DFT results

GaInAl₂N₄ in P4/mmm, #123, under 2 GPa pressure / PBEsol / volumetric change -0.883 %
Ag₂FeNi₃O₈ in R3̄m, #166 / MACE-MPA-0 (machine-learned potential) / K_0 135 GPa
ordered TiSi₀.₅Ge₀.₅ in P2/m, #10, uniaxial strain ∥ [100]: -3.6% / PBE (remark: without LO-TO splitting) / highest phonon wavenumber at q = 0 (without LO–TO splitting) 341 cm⁻¹
MgCd2Zn2Te5 in R3m / MACE-MPA-0 (machine-learned potential) / Voigt–Reuss–Hill shear modulus 14.37 GPa / Young's modulus (Voigt–Reuss–Hill average) 38.23 GPa / elastic constant C11 60.06 GPa / elastic constant C12 27.74 GPa / elastic constant C13 23.24 GPa / elastic constant C33 69.68 GPa
ordered Ge₀.₁₂₅Si₀.₈₇₅C in R3m, #160, (0001) biaxial strain, ε = -0.8% / r²SCAN / directionally averaged hole effective mass (harmonic mean) 0.585 mₑ / energy relative to the unstrained structure 2.594 meV atom⁻¹ / mean in-plane stress σ_∥ (positive = tensile) -5.021 GPa
fluorite-type CrO2 in Fm-3m / PBEsol / crystallographic density D_x 5.534 g cm⁻³ / average nearest-neighbor distance 2.015 Å / unit-cell parameter a 4.654 Å / mean distance between the chromium site and the 8 closest atoms 2.015 Å; vs experiment: CrO2 (tetragonal, P42/mnm): density 4.89 g/cm³ (298 K)
Sb4S3SeTe2, sheet, +1.2% uniaxial strain in its plane, at right angles to a shortest lattice vector / HSE06@PBE / calculated minimum direct band gap 1.457 eV
NaMgHBr₂ in Pmmm, #47, under 0.5 GPa pressure / PBEsol / calculated minimum direct band gap 3.868 eV
Zr₂Ni₃Si in P6₃/mmc, #194 / PBE / total magnetic moment per atom 0.0 μ_B/atom
GePb₂C₃ in C2/m, #12 / optB86b-vdW / DOS within ~0.4 eV of E_F 0.352 states/eV per atom
ScTaCl₈ in P2, #3, (001) biaxial strain, ε = +2% / PBE+D3(BJ) / ε_s 6
LuScTa₂O₈ in P2, #3, uniaxial strain ∥ [001]: -1% / MACE-MPA-0+D3(BJ) (machine-learned potential) / energy relative to the unstrained structure 0.776 meV atom⁻¹ / σ (uniaxial, tension positive) -2.051 GPa
WMoO₅ in Amm2, #38, (100) biaxial strain, ε = -0.5% / PBE / calculated electronic band gap 0.0 eV
InGa₂PBi₂ in I4̄m2, #119 / PBEsol / ΔH_f 0.0 eV/atom
In₄AlGaS₆, nanosheet / HSE06@PBE / calculated electronic band gap 3.0 eV
IrAl in P3m1, #156, ε_biax = -3% in the (0001) plane, all other strains zero / PBEsol / DOS within ~0.2 eV of E_F 0.565 states/eV per atom